| crystal | space group | system | method | remark | result |
|---|---|---|---|---|---|
| Ba2 Ca2 Li1 Zn1 | Amm2 | - | HSE | - | density of electronic states g(E) within roughly 0.2 eV on either side of the Fermi level 0.646 states/eV per atom |
| Fe3 Os1 Ta4 | P4/mmm | - | mBEEF | - | density of electronic states g(E) within roughly 0.2 eV on either side of the Fermi level 0.574 states/eV per atom; electron spin polarization in an energy window around E_F 52.11 %; maximum atom-resolved spin moment 1.883 Bohr magnetons |
| In1 Mn2 Ta1 | P4/mmm | - | GGA-PBEsol | - | density of electronic states g(E) within roughly 0.2 eV on either side of the Fermi level 0.923 states/eV per atom; average band velocity magnitude at E_F 2.204 10⁵ m/s; electron spin polarization in an energy window around E_F -31.79 %; maximum atom-resolved spin moment 1.706 Bohr magnetons |
| Al1 C1 Zr3 | Pm-3m | +1% biaxial strain in the (001) plane, other dimensions held | N12 | - | density of electronic states g(E) within roughly 0.2 eV on either side of the Fermi level 0.436 states/eV per atom; elastic strain energy 3.636 meV per atom; avg. in-plane stress (+ = tension) 3.537 GPa |
| Cu1 Fe2 In1 S4 | I-42m | +1.5% biaxial strain in the (001) plane | r²SCAN | - | density of electronic states g(E) within roughly 0.2 eV on either side of the Fermi level 0.256 states/eV per atom; maximum atom-resolved spin moment 3.105 Bohr magnetons |
| Co6 Ta1 Ti1 | Pmm2 | - | r²SCAN | doubtful | density of electronic states g(E) within roughly 0.2 eV on either side of the Fermi level 0.768 states/eV per atom; electron spin polarization in an energy window around E_F -46.55 %; polycrystalline shear modulus in the Voigt-Reuss-Hill approximation 81.96 GPa; Hill-averaged Young's modulus 214.6 GPa; maximum atom-resolved spin moment 1.613 Bohr magnetons; Poisson's ratio (Voigt–Reuss–Hill average) 0.309 |
| In1 N1 Ti2 | R3m | - | SG4 | - | density of electronic states g(E) within roughly 0.2 eV on either side of the Fermi level 0.575 states/eV per atom; average band velocity magnitude at E_F 2.626 10⁵ m/s |
| Ag5 Au2 | I4/mmm | +2% biaxial strain in the (100) plane | HISS | doubtful: the k-mesh, or the interpolation on it, may be too coarse | density of electronic states g(E) within roughly 0.2 eV on either side of the Fermi level 0.190 states/eV per atom |
| Al2 Co2 Cu1 Hf1 Ir2 | P-4m2 | -1.5% biaxial strain in the (001) plane | GGA-PBEsol | - | density of electronic states g(E) within roughly 0.2 eV on either side of the Fermi level 0.428 states/eV per atom; elastic strain energy 4.158 meV per atom; avg. in-plane stress (+ = tension) -2.771 GPa |
| Y6Al2O | Fm-3m | - | HSE | - | density of electronic states g(E) within roughly 0.2 eV on either side of the Fermi level 0.673 states/eV per atom |
| CoV | Pm-3m | +0.5% uniaxial strain along [110] | PBEsol+SOC | - | density of electronic states g(E) within roughly 0.2 eV on either side of the Fermi level 1.085 states/eV per atom; maximum atom-resolved spin moment 1.175 Bohr magnetons; maximum on-site orbital magnetic moment (absolute value) 0.037 Bohr magnetons |
| Al1 Bi1 In1 P1 | P3m1 | - | AM05 | - | density of electronic states g(E) within roughly 0.2 eV on either side of the Fermi level 0.243 states/eV per atom; average band velocity magnitude at E_F 3.405 10⁵ m/s |
| Co5 Zr1 | F-43m | - | GGA-PBEsol | - | density of electronic states g(E) within roughly 0.2 eV on either side of the Fermi level 1.302 states/eV per atom; electron spin polarization in an energy window around E_F -71.78 %; polycrystalline shear modulus in the Voigt-Reuss-Hill approximation 80.51 GPa; Hill-averaged Young's modulus 213.9 GPa; elastic tensor component C11 301.2 GPa; elastic tensor component C12 160.6 GPa |
| Ag1 Li2 Sc1 | Fm-3m | on the lattice of ScAgZn2 | r²SCAN | - | density of electronic states g(E) within roughly 0.2 eV on either side of the Fermi level 1.239 states/eV per atom; average band velocity magnitude at E_F 2.736 10⁵ m/s |
| Au2 Mg1 | P63/mmc | - | GGA-PBEsol | - | density of electronic states g(E) within roughly 0.2 eV on either side of the Fermi level 0.301 states/eV per atom |
| Sb1 Sc1 Sr1 | I4/mmm | - | LAK | - | density of electronic states g(E) within roughly 0.2 eV on either side of the Fermi level 1.148 states/eV per atom |